DFT results

Task: estimate the PBEsol+DMFT result for Pt2TiS3Se3 (P3m1, no. 156).
Answer: largest lasting moment of a d shell in the paramagnet 0.037 μB, largest instantaneous moment of a d shell 1.465 μB and mass enhancement of the quasiparticles 1.096